Computed values

Task: estimate the a learned potential, on a structure that the potential relaxed and DFT didn't result for B2Ir2LaRu in Cmmm, No. 65.
Answer: volume after relaxation with a machine-learning interatomic potential instead of DFT 13.53 Å3/atom, formation energy from a machine-learning potential on its own relaxed structure without DFT relaxation -0.605 eV atom⁻¹ and machine-learned force field energy above the hull of competing phases (MLFF-optimised geometry, not optimised by DFT) 21 meV per atom

Q: What does a learned potential, on a structure that the potential relaxed and DFT didn't give for MgTe3 in R-3m, No. 166?
A: The volume after relaxation with a machine-learning interatomic potential instead of DFT is 28.68 Å3/atom, the formation energy from a machine-learning potential on its own relaxed structure without DFT relaxation is -0.211 eV atom⁻¹ and the machine-learned force field energy above the hull of competing phases (MLFF-optimised geometry, not optimised by DFT) is 355 meV per atom.

Q: What does a learned potential, on a structure that the potential relaxed and DFT didn't give for AuNb6Si in Pm-3, No. 200?
A: The volume after relaxation with a machine-learning interatomic potential instead of DFT is 16.91 Å3/atom, the formation energy from a machine-learning potential on its own relaxed structure without DFT relaxation is -0.230 eV atom⁻¹ and the machine-learned force field energy above the hull of competing phases (MLFF-optimised geometry, not optimised by DFT) is 80 meV per atom.

Q: What does a learned potential, on a structure that the potential relaxed and DFT didn't give for B4MoRe3 in Imm2, No. 44?
A: The volume after relaxation with a machine-learning interatomic potential instead of DFT is 10.03 Å3/atom, the formation energy from a machine-learning potential on its own relaxed structure without DFT relaxation is -0.153 eV atom⁻¹ and the machine-learned force field energy above the hull of competing phases (MLFF-optimised geometry, not optimised by DFT) is 208 meV per atom.

Q: What does a learned potential, on a structure that the potential relaxed and DFT didn't give for Co2GeY in Pnma, No. 62?
A: The volume after relaxation with a machine-learning interatomic potential instead of DFT is 15.60 Å3/atom, the formation energy from a machine-learning potential on its own relaxed structure without DFT relaxation is -0.406 eV atom⁻¹ and the machine-learned force field energy above the hull of competing phases (MLFF-optimised geometry, not optimised by DFT) is 134 meV per atom.

Task: estimate the a learned potential, on a structure that the potential relaxed and DFT didn't result for Hg2In4O2S5Cl2 in Pm.
Answer: volume after relaxation with a machine-learning interatomic potential instead of DFT 22.71 Å3/atom, formation energy from a machine-learning potential on its own relaxed structure without DFT relaxation -0.973 eV atom⁻¹ and machine-learned force field energy above the hull of competing phases (MLFF-optimised geometry, not optimised by DFT) 35 meV per atom

Q: What does a learned potential, on a structure that the potential relaxed and DFT didn't give for In3Y3Zr2 in P63/mcm, No. 193?
A: The volume after relaxation with a machine-learning interatomic potential instead of DFT is 25.73 Å3/atom, the formation energy from a machine-learning potential on its own relaxed structure without DFT relaxation is -0.441 eV atom⁻¹ and the machine-learned force field energy above the hull of competing phases (MLFF-optimised geometry, not optimised by DFT) is 39 meV per atom.

Q: What does a learned potential, on a structure that the potential relaxed and DFT didn't give for ScAl3O6 in R3c?
A: The volume after relaxation with a machine-learning interatomic potential instead of DFT is 10.27 Å3/atom, the formation energy from a machine-learning potential on its own relaxed structure without DFT relaxation is -3.414 eV atom⁻¹ and the machine-learned force field energy above the hull of competing phases (MLFF-optimised geometry, not optimised by DFT) is 199 meV per atom.

Task: estimate the a learned potential, on a structure that the potential relaxed and DFT didn't result for BMgPd3 in P213, No. 198.
Answer: volume after relaxation with a machine-learning interatomic potential instead of DFT 15.04 Å3/atom, formation energy from a machine-learning potential on its own relaxed structure without DFT relaxation -0.361 eV atom⁻¹ and machine-learned force field energy above the hull of competing phases (MLFF-optimised geometry, not optimised by DFT) 197 meV per atom

Q: What does a learned potential, on a structure that the potential relaxed and DFT didn't give for PbTeTi9 in R3m, No. 160?
A: The volume after relaxation with a machine-learning interatomic potential instead of DFT is 17.94 Å3/atom, the formation energy from a machine-learning potential on its own relaxed structure without DFT relaxation is -0.043 eV atom⁻¹ and the machine-learned force field energy above the hull of competing phases (MLFF-optimised geometry, not optimised by DFT) is 161 meV per atom.

Q: What does a learned potential, on a structure that the potential relaxed and DFT didn't give for BC2La3Te2 in Pnma, No. 62?
A: The volume after relaxation with a machine-learning interatomic potential instead of DFT is 23.77 Å3/atom, the formation energy from a machine-learning potential on its own relaxed structure without DFT relaxation is -0.953 eV atom⁻¹ and the machine-learned force field energy above the hull of competing phases (MLFF-optimised geometry, not optimised by DFT) is 182 meV per atom.

Task: estimate the a learned potential, on a structure that the potential relaxed and DFT didn't result for B6IrW3 in Pmc21, No. 26.
Answer: volume after relaxation with a machine-learning interatomic potential instead of DFT 9.99 Å3/atom, formation energy from a machine-learning potential on its own relaxed structure without DFT relaxation -0.209 eV atom⁻¹ and machine-learned force field energy above the hull of competing phases (MLFF-optimised geometry, not optimised by DFT) 117 meV per atom

Task: estimate the a learned potential, on a structure that the potential relaxed and DFT didn't result for CReV2 in R-3m, No. 166.
Answer: volume after relaxation with a machine-learning interatomic potential instead of DFT 11.60 Å3/atom, formation energy from a machine-learning potential on its own relaxed structure without DFT relaxation -0.354 eV atom⁻¹ and machine-learned force field energy above the hull of competing phases (MLFF-optimised geometry, not optimised by DFT) 116 meV per atom

Q: What does a learned potential, on a structure that the potential relaxed and DFT didn't give for AlNiO6PrSr in R3, No. 146?
A: The volume after relaxation with a machine-learning interatomic potential instead of DFT is 10.49 Å3/atom, the formation energy from a machine-learning potential on its own relaxed structure without DFT relaxation is -2.750 eV atom⁻¹ and the machine-learned force field energy above the hull of competing phases (MLFF-optimised geometry, not optimised by DFT) is 81 meV per atom.

Q: What does a learned potential, on a structure that the potential relaxed and DFT didn't give for LiN3V2 in P63mc, No. 186?
A: The volume after relaxation with a machine-learning interatomic potential instead of DFT is 8.63 Å3/atom, the formation energy from a machine-learning potential on its own relaxed structure without DFT relaxation is -0.842 eV atom⁻¹ and the machine-learned force field energy above the hull of competing phases (MLFF-optimised geometry, not optimised by DFT) is 148 meV per atom.

Q: What does a learned potential, on a structure that the potential relaxed and DFT didn't give for Ge2Rh in Cmce, No. 64?
A: The volume after relaxation with a machine-learning interatomic potential instead of DFT is 15.97 Å3/atom, the formation energy from a machine-learning potential on its own relaxed structure without DFT relaxation is -0.357 eV atom⁻¹ and the machine-learned force field energy above the hull of competing phases (MLFF-optimised geometry, not optimised by DFT) is 43 meV per atom.

Q: What does a learned potential, on a structure that the potential relaxed and DFT didn't give for Li3Rh in Pnma, No. 62?
A: The volume after relaxation with a machine-learning interatomic potential instead of DFT is 14.07 Å3/atom, the formation energy from a machine-learning potential on its own relaxed structure without DFT relaxation is -0.044 eV atom⁻¹ and the machine-learned force field energy above the hull of competing phases (MLFF-optimised geometry, not optimised by DFT) is 19 meV per atom.

Task: estimate the a learned potential, on a structure that the potential relaxed and DFT didn't result for ZrNb2N in I4/mmm.
Answer: volume after relaxation with a machine-learning interatomic potential instead of DFT 15.44 Å3/atom, formation energy from a machine-learning potential on its own relaxed structure without DFT relaxation -0.900 eV atom⁻¹ and machine-learned force field energy above the hull of competing phases (MLFF-optimised geometry, not optimised by DFT) 56 meV per atom

Task: estimate the a learned potential, on a structure that the potential relaxed and DFT didn't result for AlK5O4 in Pna21, No. 33.
Answer: volume after relaxation with a machine-learning interatomic potential instead of DFT 18.96 Å3/atom, formation energy from a machine-learning potential on its own relaxed structure without DFT relaxation -1.892 eV atom⁻¹ and machine-learned force field energy above the hull of competing phases (MLFF-optimised geometry, not optimised by DFT) 65 meV per atom

Q: What does a learned potential, on a structure that the potential relaxed and DFT didn't give for BiCsF3 in Pm-3m, No. 221?
A: The volume after relaxation with a machine-learning interatomic potential instead of DFT is 22.54 Å3/atom, the formation energy from a machine-learning potential on its own relaxed structure without DFT relaxation is -2.194 eV atom⁻¹ and the machine-learned force field energy above the hull of competing phases (MLFF-optimised geometry, not optimised by DFT) is 295 meV per atom.